First-principles data

Q: What does r²SCAN give for CuZnGa (Pnma)?
A: The field gradient Vzz (Cu) is -1.17 ×10²¹ V/m², the field gradient's asymmetry (Cu) is 0.77, the quadrupole coupling size (Cu) is 6.22 MHz, the highest NQR line (Cu) is 3.40 MHz, the field gradient Vzz (Zn) is -5.17 ×10²¹ V/m² and the field gradient's asymmetry (Zn) is 0.36.

Q: What does HSE06 give for Zn2Ge3O8 (#12)?
A: The calculated band gap is 4.2 eV.

Task: estimate the r²SCAN result for HfZr2NiRu2Al3 (#38).
Answer: mean Bader charge (Hf) 1.52 e, mean Bader charge (Zr) 1.50 e, mean Bader charge (Ni) -3.03 e, mean Bader charge (Ru) -2.46 e and mean Bader charge (Al) 1.14 e

Q: What does r2SCAN+U+rVV10 give for AgVBr4 (#15)?
A: The magnetisation is 0.15 T.

Q: What does r²SCAN give for Ag2RhV2S6 (#2)?
A: The field gradient Vzz (Ag) is -20.8 ×10²¹ V/m², the field gradient's asymmetry (Ag) is 0.04, the field gradient Vzz (Rh) is -7.62 ×10²¹ V/m², the field gradient's asymmetry (Rh) is 0.75, the field gradient Vzz (V) is 4.11 ×10²¹ V/m² and the field gradient's asymmetry (V) is 0.42.

Q: What does r2SCAN+rVV10 give for Rb2YNpS4 (#10)?
A: The electron density of states mass is 1.3 m_e, the effective density of conduction states at 300 K is 3.6e+19 per cm³, the distance to the next conduction band of its spin is 0.00 eV, the hole mass is 8.0 m_e, the hole density of states mass is 9.2 m_e and the effective density of valence states at 300 K is 7e+20 per cm³.

Task: estimate the r²SCAN result for AcCoC2 (#38).
Answer: states at Fermi level with spin-orbit coupling 0.30 per eV per atom

Q: What does HSE06 give for Cs2NiTe2 (#71)?
A: The calculated band gap is 1.6 eV.